Simulation summary

| Formula | Symmetry | System | Functional | Remark | Result |
|---|---|---|---|---|---|
| Ta36Si24C40 as a non-crystalline solid | - | melt-quenched | DFT-PBEsol | some light atoms bonded to each other; a learned potential made the glass | separation of the closest pair of Si atoms 2.26 Å; closest Si···Ta contact 2.44 Å; closest Si···C contact 1.80 Å; separation of the closest pair of Ta atoms 2.69 Å; closest Ta···C contact 2.00 Å; separation of the closest pair of C atoms 1.38 Å |
| Ru at the symmetric Σ3 (111)[1-10] tilt GB in body-centered cubic W | - | substituting for W, 1.44 solute atoms per nm² | r2SCAN + Landauer transport | this method missed its lab check on pure metals' clean boundaries; may not be converged | change in specific resistance relative to the clean grain boundary 0.020 fΩ m²; AR 1.49 fΩ m²; mean electron reflection probability 55.8 %; Landauer conductance per unit cross-sectional area 0.3738 ×10¹⁵ S/m² |
| the reaction SiH3CH3* → CH3* + SiH3* on Si-terminated TaSi2(10-12) precovered with 3.9 N(CH3)2 per nm² | - | 1.53 nm² cell | RPBE//rev-vdW-DF2 | the layer rearranges into a higher form than its reference, and a lower one may exist; only an estimate, as no saddle converged | ETS relative to the gas-phase reactant 3.64 eV |
| amorphous In-Ga-Zn-O (In:Ga:Zn = 10:1:1) | - | O atom (neighbours Ga at 1.85 Å (which has 4 O), Zn at 2.07 Å (5 O), In at 2.12 Å (4 O); 3.01 Å from the defect) at an O vacancy (charge 0; the missing O was bonded to 3 In and 1 Ga; nearest metals Ga at 1.7 Å, In at 1.9 Å, In at 2.4 Å, In at 2.9 Å and In at 3.5 Å) | LAK with a full core hole on r2SCAN geometries | such values missed their lab check; a learned potential made the glass | shift in the O K-edge absorption threshold with respect to the same atom without the defect -0.30 eV; O K-edge XAS centroid shift vs. the same atom in the defect-free structure 0.05 eV |
| hexagonal lanthanum oxide | #164 | substitutional N impurity at the O site, net spin 0 μB at charge +7 and 1 μB at charge +6, in a metastable form at charge +6 | DFT (r2SCAN) | it has rearranged away from the named sites; one charge is never the lowest (negative U); an unsure charge correction; the host also self-traps holes; such values missed their lab check | photoluminescence linewidth at 0 K for recombination of a valence-band hole with the defect in charge state +6 0.40 eV |
| SiH(CH3)3* → SiH(CH3)2* + CH3* elementary step on ruthenium (0001) with 2.5 acac ligands per square nanometre | - | 1.59 nm² cell, acac: acetylacetonate | harmonic transition-state theory on optB88-vdW//rev-vdW-DF2 | the same calculation in rev-vdW-DF2 missed its lab check on clean surfaces' barriers; the saddle has no imaginary mode on a rigid slab; any barrier to entering the layer is left out; DFT didn't follow the whole path; an earlier saddle may be higher; may be too fast, as any rise to the separated fragments isn't counted | log10 of the probability of reaction per impinging gas molecule at 300 °C, provided the layer does not block it -8.3 |
| free-standing ZrO2 slab (parent phase: monoclinic P21/c, orientation: (001), cation layers: 6) | - | 2×1 cell, bare, doped with 1 Al for Zr and 1 interstitial H per 54 Å² cell, dopants in the middle layers | one-shot HSE06 on r2SCAN+rVV10 orbitals and geometries | not checked against measurements; the k-mesh can miss a band edge | ionization energy (IE) on the side with the higher vacuum energy 8.94 eV; IE (lower-E_vac face) 8.87 eV; electron affinity Eea of the termination with the higher vacuum energy 3.48 eV; electron affinity (EA) on the lower-vacuum-level side 3.41 eV; calculated bandgap energy (counting any surface states) 5.46 eV |
| pristine Ni(111) | - | Cl atom (in Cl4Mo; bonded to Mo, and to 2 Ni of the surface; one of 2 alike) of the adsorbed product of the step MoCl5 → MoCl4* + Cl*, coverage 1.20 per nm² | r2SCAN on r2SCAN+rVV10 geometries | the product may have lower forms | Bader atomic charge q(Cl) in the electronic ground state -0.56 e; Bader charge on Cl in the core-hole state, including the charge of the hole -0.04 e; Bader electron gain ΔN of the adsorbate in response to core ionization (overestimates the transferred charge) 0.67 |
| diniobium nitride (Nb2N) | #162 | substitutional Ge impurity at the Nb site, rich limits set by the pure elements or spontaneous vacancies, ignoring other compounds | optB86b-vdW on r2SCAN geometries | not checked against measurements | Ge impurity formation energy in the Nb-rich limit, referenced to bulk Ge 2.90 eV; Ge impurity formation energy in the N-rich limit, referenced to bulk Ge 1.32 eV |
| corundum-type gallium oxide | - | substitutional La impurity at the Ga site, neutral, La relaxed off the site, 1e20 defects/cm³ | PBEsol (partly with r2SCAN force constants) + T-matrix and Boltzmann transport | the same calculation in r2SCAN missed its lab check; the change in the bonds probably reaches beyond the atoms calculated | lattice thermal conductivity perpendicular to the c axis at 300 K 12.6 W m⁻¹ K⁻¹; κph(300 K) along c 12.6 W m⁻¹ K⁻¹ |
| solid BaF2 | Fm-3m | etch reaction BaF2(s) + 2 H(Me2amd)(g) → Ba(Me2amd)2(g) + 2 HF(g) (Me2amd = N,N'-dimethylacetamidinate) | ωB97M-V//r2SCAN+rVV10 | only r2SCAN+rVV10 has a lab check's verdict | ΔE_rxn per atom removed (overall reaction) 5.47 eV |
| H2/r-SnO2(110) (clean) | - | coverage 0.78 per nm², reacted: split into H (on O) and H (on Sn), 1 H-H bond opened | r2SCAN+rVV10 | depends on the slab's thickness; other products may be lower | energy change on reactive adsorption of the gas-phase molecule (negative if exothermic) -1.33 eV |